DFT results

According to r2SCAN+rVV10, a 4-atom Co cluster on bare rutile TiO2(110) (lowest form found, unreacted with the surface) (remark: this method missed its lab check; includes a change of depth between the clusters; depends on the slab's thickness) has a ΔE of fission into supported clusters of size 2 and 2 of -0.03 eV. According to r2SCAN+rVV10, a 4-atom Cu cluster on Si(100)-(2×1), with one Cl on each dimer atom (lowest form found, unreacted with the surface) (remark: this method missed its lab check; an atom lies within the surface; rests on an intact structure that is metastable against reacting with the surface) has a ΔE of fission into supported clusters of size 2 and 2 of 0.88 eV.